{"compound": "Zn2BeO3", "space_group": "Cmc21", "method": "TASK", "theoretical excess of the least direct gap over the band gap in TASK [eV]": 0.00}
{"compound": "Al2Ca3N4", "space_group": "P2_12_12_1", "method": "TASK", "theoretical excess of the least direct gap over the band gap in TASK [eV]": 0.05}
{"compound": "Ca7SiN6", "space_group": "Pbcn", "method": "TASK", "theoretical excess of the least direct gap over the band gap in TASK [eV]": 0.00}
{"compound": "Hf3O3N2", "space_group": "Cmcm", "method": "TASK", "theoretical excess of the least direct gap over the band gap in TASK [eV]": 0.14}
{"compound": "ilmenite-type ZnGeO3", "method": "TASK", "theoretical excess of the least direct gap over the band gap in TASK [eV]": 0.15}
{"compound": "TiLu2O5", "space_group": "Cmcm", "method": "TASK", "theoretical excess of the least direct gap over the band gap in TASK [eV]": 0.11}
{"compound": "double perovskite CaBa2TeO6", "method": "TASK", "theoretical excess of the least direct gap over the band gap in TASK [eV]": 0.00}
{"compound": "Ga3ScN4", "space_group": "Cm", "method": "TASK", "theoretical excess of the least direct gap over the band gap in TASK [eV]": 0.09}
{"compound": "BeGeN2", "space_group": "I-42d", "method": "TASK", "theoretical excess of the least direct gap over the band gap in TASK [eV]": 0.07}
{"compound": "Sn3O4", "space_group": "P2_1/c", "method": "TASK", "theoretical excess of the least direct gap over the band gap in TASK [eV]": 0.23}
{"compound": "ReO3-type AlF3", "method": "TASK", "theoretical excess of the least direct gap over the band gap in TASK [eV]": 0.84}
{"compound": "HfMg4N4", "space_group": "P-1", "method": "TASK", "theoretical excess of the least direct gap over the band gap in TASK [eV]": 0.25}
{"compound": "Al3BN4", "space_group": "Cm", "method": "TASK", "theoretical excess of the least direct gap over the band gap in TASK [eV]": 0.00}
{"compound": "CaY2O4", "space_group": "Fd-3m", "method": "TASK", "theoretical excess of the least direct gap over the band gap in TASK [eV]": 0.13}
{"compound": "CuAlTe2", "space_group": "I-42d", "method": "TASK", "theoretical excess of the least direct gap over the band gap in TASK [eV]": 0.05}
{"compound": "SnZr3O8", "space_group": "P-1", "method": "TASK", "theoretical excess of the least direct gap over the band gap in TASK [eV]": 0.03}
{"compound": "NbCu2KS4", "space_group": "Ama2", "method": "TASK", "theoretical excess of the least direct gap over the band gap in TASK [eV]": 0.05}
{"compound": "chalcopyrite CuBS2", "method": "TASK", "theoretical excess of the least direct gap over the band gap in TASK [eV]": 0.00}
{"compound": "MgAl2GeN4", "space_group": "I-42m", "method": "TASK", "theoretical excess of the least direct gap over the band gap in TASK [eV]": 0.00}
{"compound": "Al2InN3", "space_group": "P6_3mc", "method": "TASK", "theoretical excess of the least direct gap over the band gap in TASK [eV]": 0.00}
{"compound": "ScBr3", "space_group": "R-3", "method": "TASK", "theoretical excess of the least direct gap over the band gap in TASK [eV]": 0.15}
{"compound": "rocksalt YN", "space_group": "Fm-3m", "method": "TASK", "theoretical excess of the least direct gap over the band gap in TASK [eV]": 0.42}
{"compound": "MoTmO4", "space_group": "P-1", "method": "TASK", "remark": "4f levels left out", "theoretical excess of the least direct gap over the band gap in TASK [eV]": 0.07}
{"compound": "n = 2 Ruddlesden–Popper Ti2Sr3O7", "method": "TASK", "theoretical excess of the least direct gap over the band gap in TASK [eV]": 0.26}